Calculations on WMoGeSi3 [No. 123] with HISS yield a density of states within about 0.4 eV of the Fermi energy of 0.065 states/eV per atom. With LDA, we obtain for Sr2MgRhO6 [R-3] (remark: not the ground state) a density of states within about 0.4 eV of the Fermi energy of 0.635 states/eV per atom and a largest single-site spin moment (m_max) of 0.001 Bohr magnetons. With PBEsol, we obtain for substitutional Al on the Ga site in Ti3Ga [No. 223] (on 1 of 8 sublattice sites) a density of states within about 0.4 eV of the Fermi energy of 1.305 states/eV per atom. Calculations on a neutral W vacancy in WNi6Ga [No. 123] (supercell size: 32 atoms) with r2SCAN+SOC yield a density of states within about 0.4 eV of the Fermi energy of 0.716 states/eV per atom. With HISS, we obtain for Mn2Zn5 [No. 15] (remark: not the ground state) a density of states within about 0.4 eV of the Fermi energy of 0.245 states/eV per atom, a spin polarization ratio near the Fermi energy of -29.80 % and a largest single-site spin moment (m_max) of 4.307 Bohr magnetons. With r2SCAN+rVV10, we obtain for CaW2B6 [No. 71] a density of states within about 0.4 eV of the Fermi energy of 0.263 states/eV per atom. With HISS, we obtain for RuIn2 [No. 123] a density of states within about 0.4 eV of the Fermi energy of 0.334 states/eV per atom. Calculations on Nb3Se4 [No. 176] with optB86b-vdW yield a density of states within about 0.4 eV of the Fermi energy of 0.409 states/eV per atom. Calculations on substitutional Zn on the In site in TiAuIn2 [No. 123] (on 1 of 16 sublattice sites) with PBEsol yield a density of states within about 0.4 eV of the Fermi energy of 0.558 states/eV per atom. With PBEsol, we obtain for substitutional Mg on the Ag site (site 5 of 5) in Ag4Cu [No. 123] (with 6.25% magnesium) (remark: doubtful: differences from other cells or methods may come from unequal k-meshes, smearings or other settings) a density of states within about 0.4 eV of the Fermi energy of 0.273 states/eV per atom. With PBEsol, we obtain for substitutional Pt on the Ni site (site 2 of 3) in WNi7 [No. 187] (on 1 of 21 sublattice sites) a density of states within about 0.4 eV of the Fermi energy of 1.305 states/eV per atom. With HSE03, we obtain for substitutional Ta on the Mo site in ordered V3W0.5Mo0.5 [No. 38] (on 1 of 4 sublattice sites) a density of states within about 0.4 eV of the Fermi energy of 1.018 states/eV per atom. Calculations on LaYAl2 [No. 225] with AM05 yield a density of states within about 0.4 eV of the Fermi energy of 0.468 states/eV per atom. Calculations on HfZr2Ti4N7 [No. 160] with LDA yield a density of states within about 0.4 eV of the Fermi energy of 0.390 states/eV per atom. With r2SCAN-L, we obtain for a neutral Si vacancy (next to 4 Mo, 1 Nb and 5 Si) in NbWMo2Si8 [No. 123] (supercell size: 48 atoms) a density of states within about 0.4 eV of the Fermi energy of 0.290 states/eV per atom. Calculations on Si substituting for Al in RuCu3Al8 [Pm-3m] (1 in 32) with r²SCAN yield a density of states within about 0.4 eV of the Fermi energy of 0.368 states/eV per atom. With r²SCAN, we obtain for Ti2ZnSn [No. 139] a density of states within about 0.4 eV of the Fermi energy of 0.706 states/eV per atom. With r2SCAN+SOC, we obtain for Te substituting for Sb in In4N2PSb [Amm2] (1 in 4) a density of states within about 0.4 eV of the Fermi energy of 0.145 states/eV per atom. Calculations on Ru3Co4Ge2Si2 [No. 156] with PBEsol yield a density of states within about 0.4 eV of the Fermi energy of 1.003 states/eV per atom, a spin polarization ratio near the Fermi energy of -11.52 % and a largest single-site spin moment (m_max) of 1.294 Bohr magnetons. With N12, we obtain for Mg2AuIn [P4/mmm] a density of states within about 0.4 eV of the Fermi energy of 0.349 states/eV per atom. With r2SCAN+D3(BJ), we obtain for a neutral Si vacancy (site 1 of 3) in Ca2Cu4Si3P [P4mm] (30-atom cell) a density of states within about 0.4 eV of the Fermi energy of 0.267 states/eV per atom. Calculations on the neutral C interstitial in Y4SiPTe2 [No. 10] (supercell size: 32 atoms) with r2SCAN+SOC yield a density of states within about 0.4 eV of the Fermi energy of 0.286 states/eV per atom. Calculations on a neutral Ba vacancy in Ba2SrInO [P4/mmm] (40-atom cell) with r2SCAN+SOC yield a density of states within about 0.4 eV of the Fermi energy of 0.643 states/eV per atom. Calculations on a neutral N vacancy (site 1 of 5) in Ta5WCN5 [No. 6] (supercell size: 24 atoms) with r2SCAN+SOC yield a density of states within about 0.4 eV of the Fermi energy of 0.223 states/eV per atom. With PBEsol, we obtain for neutral Ti on the Hf site in ordered Hf0.5Ti1.5C [No. 194] (supercell size: 48 atoms) a density of states within about 0.4 eV of the Fermi energy of 0.633 states/eV per atom. With HSE06, we obtain for a neutral Fe vacancy (site 2 of 4) in Fe5CoGe6 [No. 10] (supercell size: 24 atoms) a density of states within about 0.4 eV of the Fermi energy of 0.316 states/eV per atom, a spin polarization ratio near the Fermi energy of -2.60 %, a M_tot per cell of 26.08 Bohr magnetons and a largest single-site spin moment (m_max) of 2.980 Bohr magnetons. With r²SCAN, we obtain for an isolated sheet of NbMo3S4Se4 a density of states within about 0.4 eV of the Fermi energy of 0.304 states/eV per atom. With PBEsol, we obtain for neutral Ti on the Al site (next to 8 Al and 4 Ti) in Ti4Al5 [No. 139] (supercell size: 27 atoms) a density of states within about 0.4 eV of the Fermi energy of 0.858 states/eV per atom. With r²SCAN, we obtain for a neutral C self-interstitial in TaNb2SiC4 [No. 156] (supercell size: 32 atoms) a density of states within about 0.4 eV of the Fermi energy of 0.338 states/eV per atom. With PBEsol, we obtain for substitutional Sn on the As site in BiAsSe [No. 62] (on 1 of 8 sublattice sites) a density of states within about 0.4 eV of the Fermi energy of 0.196 states/eV per atom. With HSE06, we obtain for substitutional Hf on the Ti site in NiAs-type titanium(II) selenide (on 1 of 18 sublattice sites) a density of states within about 0.4 eV of the Fermi energy of 0.402 states/eV per atom. With AM05, we obtain for NiP2 [Pnnm] a density of states within about 0.4 eV of the Fermi energy of 0.266 states/eV per atom.